Calculated properties

Mn6ZnGe (P-6m2) by BEEF-vdW => net magnetic moment μ 0.85 μB/atom
Zn2STe (I-42d) by evGW0@PBEsol => computed band-gap energy 2.77 eV [experiment: ZnS0.5Te0.5 (alloy): band gap 2.36 eV]
Zr2ZnO (Cmcm) by SevenNet-l3i5 (machine-learned potential) => volume per atom 16.2 Å^3/atom
YTaO4 (yttrium tantalate) (P-4m2), at a pressure of 10 GPa by PBEsol (remark: doubtful: two programs disagree under PBEsol) => hole effective mass m_h* harmonically averaged over directions 1.419 m_e
Ga5As2Bi3 (I-4m2) by LDA (remark: doubtful: it includes the strain energy of another functional's geometry) => formation energy per atom -0.05 eV atom⁻¹
Zn2Pb2As3P (C2) by N12 => density of states N(E) averaged over approximately E_F ± 0.2 eV 0.035 states/eV per atom
VWSi2C4 (P3m1) by PBEsol => formation energy per atom 0.08 eV atom⁻¹
SrTa4O11 (P6_322), uniaxial strain ε = -1% along [1-100] by PBEsol => hole effective mass m_h* harmonically averaged over directions 1.274 m_e, strain energy E_s 0.224 meV atom⁻¹, applied uniaxial stress (σ > 0 for tension) -0.588 GPa
Cu3AsSeS3 (Amm2) by MACE-MPA-0 (machine-learned potential) => B_0 60 GPa
Pt5Cu (P-62m) by SevenNet-l3i5 (machine-learned potential) => volume per atom 15.2 Å^3/atom
Sc8C2N2Se3S (C2/m), -4.5% biaxial strain in the (001) plane by r²SCAN => volume per atom 14.6 Å^3/atom
La3Te4 (R-3m) by HSE06 => computed band-gap energy 0.00 eV
AgCuZnGeTe4 (I-4), biaxial ε_∥ = +2%, (001) plane by SevenNet-0 (machine-learned potential) => volume per atom 30.0 Å^3/atom
SrBiO3 (P2_1/c), +3% biaxial strain in (010), no Poisson relaxation by M06-HF => computed minimum direct energy gap 7.567 eV, median optical excitation energy 12.47 eV
ScVNO (P4/mmm) by r²SCAN => net magnetic moment μ 0.00 μB/atom
C5H5BrClN (Pca2_1), at a pressure of 2 GPa by rVV10 => electron effective mass 2.74 m_e